DFT results

Calculations on an In atom (neighbours O at 2.04, 2.07, 2.13 and 2.15 Å; nearest metal Zn at 3.14 Å; 2.51 Å from the defect) at an O vacancy with one H 4.2 Å away (charge 0; as H on metal; the missing O was bonded to 1 In and 2 Ga; the metals nearest to the vacant site are In at 1.9 Å, Zn at 2.0 Å, In at 2.4 Å, In at 2.5 Å and Ga at 3.4 Å) in amorphous oxide with a metal composition of In:Ga:Zn = 4:1:1 with LAK on r2SCAN geometries (remark: a learned potential made the glass; the structure isn't a minimum in HSE06; this form is never the stable one in HSE06) yield an integrated s spin density within the atom's PAW sphere of -0.003 electrons, an on-site p spin magnetisation within the PAW radius of -0.002 electrons and a d-projected spin population within the atomic PAW sphere of 0.005 electrons. Calculations on the reaction Pt(MeCp)(CH2)(CH3)2* → Pt(MeCp)(CH3)2* + CH2* on Si-terminated PtSi(011) (axes b < a < c) with optB88-vdW//rev-vdW-DF2 (remark: the same calculation in rev-vdW-DF2 missed its lab check) yield an activation energy from the adsorbed reactant of 0.60 eV. Calculations on F replacing O next to Na replacing Zn in ZnO (charge 0, Cs symmetry, local vibrational mode: the 2nd highest of 2, in a phonon gap) with RPBE at r2SCAN's lattice (remark: its lab check passed, but had no case like this) yield a harmonic vibrational wavenumber of 302 cm⁻¹. With harmonic transition-state theory on RPBE//rev-vdW-DF2, we obtain for Cl elimination from adsorbed SiH2Cl2 to adsorbed SiH2Cl on Si-terminated NbSi2(10-12) already carrying 9.1 Cl/nm² (1.53 nm² cell) (remark: the layer has a lower arrangement that the search missed; the surface itself rearranges; counts from the reactant's rearranged layer; the top may be too high, as its layer is in a higher form than the reactant's; the search may have missed a lower arrangement of the layer; may include a further rebuilding of the surface; any barrier to entering the layer is left out; only an estimate, as no saddle converged) a log₁₀ of the reaction probability per gas-surface collision at 300 °C, without blocking by the layer of -32.9. With r2SCAN, we obtain for ZnO (P63mc) with H on 1.39% of the O sites (5.9×10²⁰ cm⁻³) (periodic array of neutral dopants, at the undoped r2SCAN lattice, no spin-orbit coupling) (remark: not checked against measurements) a ΔE_VBM (doped minus undoped, host cores aligned) of -0.026 eV, a retained spectral weight at the valence band maximum (VBM) of 95 %, a H contribution to the valence band maximum of 0.0 %, a change in CBM energy due to doping, with the host atom cores as reference of 0.089 eV, a spectral weight PKm(k) of the conduction band edge state of 97 % and a H character of the CBM of 1.3 %. Calculations on a Ga atom (bonded to 4 O and 1 H; to 4 O without the defect; 1.76 Å from the defect) at an O vacancy holding two H (charge +2; as one H on metal and a hydroxyl; the missing O was bonded to 2 In and 2 Ga; nearest metals Ga at 1.8 Å, Ga at 1.9 Å, In at 2.7 Å, In at 3.2 Å and Ga at 3.5 Å) in amorphous In-Ga oxide (In:Ga = 2:1) with LAK on r2SCAN geometries (remark: such values missed their lab check; a learned potential made the glass; includes a lasting rearrangement of the glass) yield a NQCC C_Q for Ga-71 of 14.7 MHz. Calculations on interstitial Mo in Bi3SbTe6 (space group R-3m) (an ordered alloy) with DD-RSH-CAM (remark: a lower state may be missing; this method missed its lab check on levels) yield a zero-phonon line energy E_ZPL for capture of a hole by the defect with charge +2 of 0.40 eV, a Franck–Condon shift for hole capture at charge +2 of 0.11 eV, a peak emission energy Eem for hole capture at charge +2 (if radiative) of 0.29 eV and a spectral width of the emission at T = 300 K (h⁺ capture, initial q = +2) of 0.18 eV. Calculations on an As interstitial in GaAs (net spin 0 μB at charge +1 and 1 μB at charge 0, in a metastable form at charge 0) with r2SCAN (remark: such energies were too low in their lab check) yield an E_abs for electron photoemission to the conduction band from q = 0 (vertical) of 0.86 eV and a vertical emission energy for radiative capture of a hole by the defect in charge state 0 of 0.10 eV. Calculations on the band of the antisymmetric C-H stretch of CH2 bonded to C and Ir (one mode per cell) at the reacting site after the step ZnEt2 → ZnEt* + Et* on Ir(111) (clean) (1.0 nm² cell) with PBEsol (remark: not checked against measurements; the product may have lower forms) yield an IR intensity per cell with the field normal to the surface of 0.0 km/mol. With PBEsol on r2SCAN geometries, we obtain for dissolved Rh in NiSi (space group Pnma) (rich limits set by the pure elements or spontaneous vacancies, ignoring other compounds) (remark: the same calculation in r2SCAN missed its lab check; may not be converged with the cell's size; this route is in doubt) an activation energy for Si-vacancy-mediated diffusion at equilibrium under Ni-rich conditions, referenced to the most stable site of 2.64 eV and an equilibrium activation energy for diffusion by the Si vacancy mechanism, relative to its most stable site (Si-rich limit) of 6.18 eV. With PBEsol on HSE06 geometries, we obtain for C replacing N next to Mg replacing Al in AlN (charge 0, spin 1, about Cs symmetry, nucleus: N with 4 Al at 1.88 to 1.90 Å, 2.97 Å from the atom with the most spin, mean of 2 alike) (remark: the ground state is unsure) an isotropic hyperfine parameter A_iso of ¹⁴N of 2.69 MHz, a nitrogen-14 anisotropic hyperfine parameter (A∥ − a)/2 of 1.93 MHz and an integrated spin magnetization in the atom's Voronoi volume of 0.071 electrons. Calculations on B interstitial at a threading edge dislocation in SiC (space group P63mc) (4H polytype, Burgers vector 1/3⟨11-20⟩, line along [0001], glide plane (1-100), lowest core structure found, one defect per 10.1 Å of line) with HSE06 on r2SCAN geometries (remark: the same calculation in r2SCAN missed its lab check in Si; may not be converged with the cell's size; a better reconstructed core would probably bind less) yield an Eb to the dislocation (Eb > 0 attractive), EF at midgap, q_core = 0, q_bulk = +1 of 8.82 eV, a defect–dislocation binding energy for q = +1, positive for attraction of 8.67 eV and a defect–dislocation binding energy for q = -1, positive for attraction of 10.79 eV.